Calculated properties

PET-MAD-S 1.6 (machine-learned potential) run on AgPt3Cu2Al2 (Fmmm) finished: Debye temperature Θ_D from the average sound velocity = 312.8 K
HSE06+BSE run on barium aluminum niobate (Fm-3m), +3% uniaxial strain along [111] finished: electron–hole binding energy of the lowest direct excitonic state = 0.750 eV, n_BSE(589 nm) = 2.267
r²SCAN run on SnB2ZrS3O3 (P1) finished: m_h* (harmonic average over directions) = 1.427 mₑ
HSE06 run on Fe6AlGaSi4 (I4/mmm) finished: min. optical phonon freq. at Γ (imag. as negative) = 144.5 cm⁻¹
HSE06 run on SiSn (P-4m2) (remark: doubtful: it includes the strain energy of another functional's geometry) finished: E_form = 0.2 eV atom⁻¹
DD-r2SCANH run on Rb6OPo2 (P-3m1) finished: calculated minimum direct band gap = 2.854 eV
PBEsol+D3 run on KMgBiCl6 (P312) finished: m_h* (harmonic average over directions) = 3.283 mₑ
PBEsol run on InGa4Sb5 (I-4) finished: min. optical phonon freq. at Γ (imag. as negative) = 59.10 cm⁻¹, average lattice thermal conductivity at 300 K = 14.28 W/(m·K), lattice thermal conductivity perpendicular to the c axis at 300 K = 14.26 W/(m·K), κ_L,c(300 K) = 14.33 W/(m·K), mean phonon thermal conductivity κ_ph at 300 K, excluding phonon-isotope scattering = 14.42 W/(m·K) [expt.: Ga0.8In0.2Sb (alloy, F-43m): thermal conductivity 0.068 W/(cm K) (polycrystal, 300 K)]